DFT results

* reaction Ir(C2H4)2(acac)(g) + 14 HCOOH(g) → Ir(s) + 23 CO(g) + 29/2 H2(g) + 7 H2O(g), acac: acetylacetonate: RPBE//rev-vdW-DF2 (remark: this method missed its lab check, putting depositions too far uphill) ΔE_rxn (electronic) 20.95 eV, Gibbs free energy change at 200 °C for gaseous reactants and products each at 1 bar -3.09 eV, Gibbs free energy change at 300 °C for gaseous reactants and products each at 1 bar -7.21 eV, Gibbs free energy change at 400 °C for gaseous reactants and products each at 1 bar -11.35 eV
* reaction MoO2Cl2 (gas) + 5/2 SiH4 (gas) → MoSi2 (solid) + 1/2 SiCl4 (gas) + 3 H2 (gas) + 2 H2O (gas): rev-vdW-DF2 (remark: this method missed its lab check, putting depositions too far uphill) ΔE_rxn (electronic) -2.88 eV, Gibbs free energy change at 200 °C for gaseous reactants and products each at 1 bar -3.52 eV, Gibbs free energy change at 300 °C for gaseous reactants and products each at 1 bar -3.70 eV, Gibbs free energy change at 400 °C for gaseous reactants and products each at 1 bar -3.88 eV
* the reaction Zr(CH3O)(MeCp)2(CH3)(g) + 4 SiH3Cl(g) → ZrSi2(s) + MeCpH(g) + cyclo[C(CH2)CHCHCHCH](g) + 2 SiCl2(g) + 1/2 C2H4(g) + HCHO(g) + 7 H2(g), MeCpH: 1-methylcyclopentadiene: RPBE//rev-vdW-DF2 (remark: this method missed its lab check, putting depositions too far uphill) ΔE_rxn (electronic) 6.26 eV, Gibbs free energy change at 200 °C for gaseous reactants and products each at 1 bar 0.98 eV, Gibbs free energy change at 300 °C for gaseous reactants and products each at 1 bar 0.02 eV, Gibbs free energy change at 400 °C for gaseous reactants and products each at 1 bar -0.93 eV
* Ni(CH2CHCH2)2(g) + 14/15 Si3H8(g) → NiSi2(s) + 4/5 SiH3CH2CHCH2(g) + 9/5 C2H4(g) + 29/15 H2(g): r2SCAN+rVV10//rev-vdW-DF2 (remark: this method missed its lab check, putting depositions too far uphill) ΔE_rxn (electronic) -2.25 eV, Gibbs free energy change at 200 °C for gaseous reactants and products each at 1 bar -3.72 eV, Gibbs free energy change at 300 °C for gaseous reactants and products each at 1 bar -4.02 eV, Gibbs free energy change at 400 °C for gaseous reactants and products each at 1 bar -4.31 eV
* WF6/HCHO process for W, WF6(g) + 3 HCHO(g) → W(s) + 3 CO(g) + 6 HF(g): r2SCAN+rVV10//rev-vdW-DF2 (remark: this method missed its lab check, putting depositions too far uphill) ΔE_rxn (electronic) 4.31 eV, Gibbs free energy change at 200 °C for gaseous reactants and products each at 1 bar 0.80 eV, Gibbs free energy change at 300 °C for gaseous reactants and products each at 1 bar 0.11 eV, Gibbs free energy change at 400 °C for gaseous reactants and products each at 1 bar -0.59 eV
* reaction 5 TiF4(g) + 112/9 SiCl4(g) + 16 H2(g) → Ti5Si3(s) + 80/9 SiCl2F2(g) + 5/9 SiF4(g) + 32 HCl(g): rev-vdW-DF2 (remark: this method missed its lab check, putting depositions too far uphill) ΔE_rxn (electronic) 21.38 eV, Gibbs free energy change at 200 °C for gaseous reactants and products each at 1 bar 15.12 eV, Gibbs free energy change at 300 °C for gaseous reactants and products each at 1 bar 13.78 eV, Gibbs free energy change at 400 °C for gaseous reactants and products each at 1 bar 12.44 eV
* reaction MoBr4(g) + NH3(g) → MoN(s) + 2 Br2(g) + 3/2 H2(g): r2SCAN+rVV10//rev-vdW-DF2 (remark: this method missed its lab check, putting depositions too far uphill) ΔE_rxn (electronic) 3.14 eV, Gibbs free energy change at 200 °C for gaseous reactants and products each at 1 bar 2.24 eV, Gibbs free energy change at 300 °C for gaseous reactants and products each at 1 bar 2.12 eV, Gibbs free energy change at 400 °C for gaseous reactants and products each at 1 bar 2.00 eV
* the reaction 2 NiCp(NO)(g) + 15/2 Al(CH3)2Cl(g) → Ni2Al3(s) + 2 AlCp(g) + 5/2 AlCl3(g) + 2 CO(g) + 3 H2(g) + N2(g) + 13 CH3(g): r2SCAN+rVV10//rev-vdW-DF2 (remark: this method missed its lab check, putting depositions too far uphill) ΔE_rxn (electronic) 20.69 eV, Gibbs free energy change at 200 °C for gaseous reactants and products each at 1 bar 10.59 eV, Gibbs free energy change at 300 °C for gaseous reactants and products each at 1 bar 8.86 eV, Gibbs free energy change at 400 °C for gaseous reactants and products each at 1 bar 7.15 eV
* reaction Ru(cymene)(chd)(g) + 2/3 O3(g) → Ru(s) + cyclo[C(C(CH2)(CH3))CHCHC(CH3)CHCH](g) + C6H6(g) + 2 H2O(g), chd: 1,3-cyclohexadiene, cymene: p-cymene: optB88-vdW//rev-vdW-DF2 (remark: this method missed its lab check, putting depositions too far uphill) ΔE_rxn (electronic) -5.38 eV, Gibbs free energy change at 200 °C for gaseous reactants and products each at 1 bar -7.34 eV, Gibbs free energy change at 300 °C for gaseous reactants and products each at 1 bar -7.73 eV, Gibbs free energy change at 400 °C for gaseous reactants and products each at 1 bar -8.12 eV
* reaction Co(acac)2(g) + CH3OH(g) → Co(s) + 4 C2H4(g) + 2 CO2(g) + HCHO(g), acac: acetylacetonate: RPBE//rev-vdW-DF2 (remark: this method missed its lab check, putting depositions too far uphill) ΔE_rxn (electronic) 1.77 eV, Gibbs free energy change at 200 °C for gaseous reactants and products each at 1 bar -2.35 eV, Gibbs free energy change at 300 °C for gaseous reactants and products each at 1 bar -3.11 eV, Gibbs free energy change at 400 °C for gaseous reactants and products each at 1 bar -3.87 eV
* the reaction 1/2 [Cu(iPr-amd)]2(g) + 1/2 AlH3(N(CH3)3)(g) → Cu(s) + 1/2 AlH2(iPr-amd)(g) + 1/2 HiPr-amd(g) + 1/2 N(CH3)3(g), HiPr-amd: N,N'-diisopropylacetamidine, iPr-amd: N,N'-diisopropylacetamidinate: RPBE//rev-vdW-DF2 (remark: this method missed its lab check, putting depositions too far uphill) ΔE_rxn (electronic) -1.11 eV, Gibbs free energy change at 200 °C for gaseous reactants and products each at 1 bar -1.57 eV, Gibbs free energy change at 300 °C for gaseous reactants and products each at 1 bar -1.67 eV, Gibbs free energy change at 400 °C for gaseous reactants and products each at 1 bar -1.77 eV
* the reaction 5 AlH3(N(CH3)3)(g) + ZrI4(g) → ZrAl3(s) + 2 AlHI2(g) + 5 N(CH3)3(g) + 13/2 H2(g): RPBE//rev-vdW-DF2 (remark: this method missed its lab check, putting depositions too far uphill) ΔE_rxn (electronic) -0.77 eV, Gibbs free energy change at 200 °C for gaseous reactants and products each at 1 bar -5.53 eV, Gibbs free energy change at 300 °C for gaseous reactants and products each at 1 bar -6.44 eV, Gibbs free energy change at 400 °C for gaseous reactants and products each at 1 bar -7.36 eV
* reaction Ni(tmeda)Cl2(g) + 10/3 SiH2I2(g) → NiSi(s) + tmeda(g) + 5/3 SiI4(g) + 2/3 SiHCl3(g) + 3 H2(g), tmeda: tetramethylethylenediamine: r2SCAN+rVV10//rev-vdW-DF2 (remark: this method missed its lab check, putting depositions too far uphill) ΔE_rxn (electronic) -1.34 eV, Gibbs free energy change at 200 °C for gaseous reactants and products each at 1 bar -2.48 eV, Gibbs free energy change at 300 °C for gaseous reactants and products each at 1 bar -2.67 eV, Gibbs free energy change at 400 °C for gaseous reactants and products each at 1 bar -2.88 eV
* reaction 12 ScSi(s) + [Sc(N(CH3)2)3]2(g) → 8 ScH2(s) + 6 ScN(s) + 12 SiC(s) + 10 H2(g): optB88-vdW//rev-vdW-DF2 (remark: this method missed its lab check, putting depositions too far uphill) ΔE_rxn (electronic) -20.53 eV, Gibbs free energy change at 200 °C for gaseous reactants and products each at 1 bar -27.10 eV, Gibbs free energy change at 300 °C for gaseous reactants and products each at 1 bar -27.67 eV, Gibbs free energy change at 400 °C for gaseous reactants and products each at 1 bar -28.29 eV
* reaction RuCp2(g) + 17/7 Al(CH3)3(g) → RuAl(s) + 10/7 Al(CH3)2Cp(g) + CpH(g) + 1/2 H2(g) + 16/7 CH4(g): r2SCAN+rVV10//rev-vdW-DF2 (remark: this method missed its lab check, putting depositions too far uphill) ΔE_rxn (electronic) -2.00 eV, Gibbs free energy change at 200 °C for gaseous reactants and products each at 1 bar -2.78 eV, Gibbs free energy change at 300 °C for gaseous reactants and products each at 1 bar -2.94 eV, Gibbs free energy change at 400 °C for gaseous reactants and products each at 1 bar -3.09 eV
* the reaction Ni(CH2CHCH2)2(g) → Ni(s) + 4/3 CH3CHCH2(g) + C2H2(g): RPBE//rev-vdW-DF2 (remark: this method missed its lab check, putting depositions too far uphill) ΔE_rxn (electronic) 0.83 eV, Gibbs free energy change at 200 °C for gaseous reactants and products each at 1 bar -0.33 eV, Gibbs free energy change at 300 °C for gaseous reactants and products each at 1 bar -0.56 eV, Gibbs free energy change at 400 °C for gaseous reactants and products each at 1 bar -0.78 eV
* reaction 2 Ru(Me-amd)2(CO)2(g) + 3/2 Si2H6(g) → Ru2Si3(s) + 4 CH3NCCH2(g) + 4 HCN(g) + 4 CO(g) + 21/2 H2(g), Me-amd: N,N'-dimethylacetamidinate: r2SCAN+rVV10//rev-vdW-DF2 (remark: this method missed its lab check, putting depositions too far uphill) ΔE_rxn (electronic) 15.69 eV, Gibbs free energy change at 200 °C for gaseous reactants and products each at 1 bar 0.88 eV, Gibbs free energy change at 300 °C for gaseous reactants and products each at 1 bar -1.71 eV, Gibbs free energy change at 400 °C for gaseous reactants and products each at 1 bar -4.32 eV
* the reaction MoO2(acac)2(g) + 1/3 H2O(g) → Mo(s) + 19/3 CO(g) + 11/3 CH4(g), acac: acetylacetonate: RPBE//rev-vdW-DF2 (remark: this method missed its lab check, putting depositions too far uphill) ΔE_rxn (electronic) 4.95 eV, Gibbs free energy change at 200 °C for gaseous reactants and products each at 1 bar -2.00 eV, Gibbs free energy change at 300 °C for gaseous reactants and products each at 1 bar -3.30 eV, Gibbs free energy change at 400 °C for gaseous reactants and products each at 1 bar -4.59 eV
* reaction Rh(EtCp)(chd)(g) + 7/2 N2H4(g) → Rh(s) + C6H6(g) + 7 HCN(g) + 9 H2(g), chd: 1,3-cyclohexadiene: RPBE//rev-vdW-DF2 (remark: this method missed its lab check, putting depositions too far uphill) ΔE_rxn (electronic) 6.90 eV, Gibbs free energy change at 200 °C for gaseous reactants and products each at 1 bar -3.91 eV, Gibbs free energy change at 300 °C for gaseous reactants and products each at 1 bar -5.65 eV, Gibbs free energy change at 400 °C for gaseous reactants and products each at 1 bar -7.42 eV
* the reaction CoCp(CO)2(g) + 5/2 SiH2I2(g) → CoSi2(s) + CpH(g) + 1/2 SiI2(g) + 2 CO(g) + 4 HI(g): RPBE//rev-vdW-DF2 (remark: this method missed its lab check, putting depositions too far uphill) ΔE_rxn (electronic) 3.28 eV, Gibbs free energy change at 200 °C for gaseous reactants and products each at 1 bar 0.56 eV, Gibbs free energy change at 300 °C for gaseous reactants and products each at 1 bar 0.05 eV, Gibbs free energy change at 400 °C for gaseous reactants and products each at 1 bar -0.46 eV
* the reaction 8 ZrCpCl3(g) + SiCl4(g) + 20/3 H2(g) → ZrSi(s) + 7 ZrCl4(g) + 20/3 C2H4(g) + 40/3 C2H2(g): r2SCAN+rVV10//rev-vdW-DF2 (remark: this method missed its lab check, putting depositions too far uphill) ΔE_rxn (electronic) 37.22 eV, Gibbs free energy change at 200 °C for gaseous reactants and products each at 1 bar 26.51 eV, Gibbs free energy change at 300 °C for gaseous reactants and products each at 1 bar 24.39 eV, Gibbs free energy change at 400 °C for gaseous reactants and products each at 1 bar 22.27 eV
* reaction 2 Ti(N(CH3)2)2Cl2(g) + 2 SiH4(g) → TiSi2(s) + TiCl4(g) + 4 CH3NCH2(g) + 6 H2(g): optB88-vdW//rev-vdW-DF2 (remark: this method missed its lab check, putting depositions too far uphill) ΔE_rxn (electronic) 5.96 eV, Gibbs free energy change at 200 °C for gaseous reactants and products each at 1 bar 0.96 eV, Gibbs free energy change at 300 °C for gaseous reactants and products each at 1 bar 0.10 eV, Gibbs free energy change at 400 °C for gaseous reactants and products each at 1 bar -0.78 eV
* reaction 22/7 Mo5Si3(s) + Mo(C6H6)2(g) → 33/7 MoSi2(s) + 12 MoC(s) + 6 H2(g): r2SCAN+rVV10//rev-vdW-DF2 (remark: this method missed its lab check, putting depositions too far uphill) ΔE_rxn (electronic) -3.21 eV, Gibbs free energy change at 200 °C for gaseous reactants and products each at 1 bar -6.88 eV, Gibbs free energy change at 300 °C for gaseous reactants and products each at 1 bar -7.31 eV, Gibbs free energy change at 400 °C for gaseous reactants and products each at 1 bar -7.78 eV
* TiI4(g) + 2 SiH3N(CH3)2(g) → TiSi(s) + SiI4(g) + 2 HN(CH3)2(g) + 2 H2(g): r2SCAN+rVV10//rev-vdW-DF2 (remark: this method missed its lab check, putting depositions too far uphill) ΔE_rxn (electronic) 0.70 eV, Gibbs free energy change at 200 °C for gaseous reactants and products each at 1 bar -0.17 eV, Gibbs free energy change at 300 °C for gaseous reactants and products each at 1 bar -0.36 eV, Gibbs free energy change at 400 °C for gaseous reactants and products each at 1 bar -0.55 eV